First-principles data

[r2SCAN] Ti2NbZn6 (P6/mmm): number of electrons in occupied 3d states per Ti atom = 3.2, Ti 3d-band center vs. E_F (occupied states) = -1.44 eV, number of electrons in occupied 4d states per Nb atom = 4.9, Nb 4d-band center vs. E_F (occupied states) = -1.95 eV, number of electrons in occupied 3d states per Zn atom = 9.9, Zn 3d-band center vs. E_F (occupied states) = -7.38 eV
[r²SCAN+rVV10] CsHfHTe2 (P21/m): number of electrons in occupied 5p states per Cs atom = 6.0, Cs 5p-band center vs. VBM (occupied states) = -8.32 eV, number of electrons in occupied 5d states per Hf atom = 2.7, number of electrons in occupied 1s states per H atom = 1.3, H 1s-band center vs. VBM (occupied states) = -2.56 eV, number of electrons in occupied 5s states per Te atom = 1.8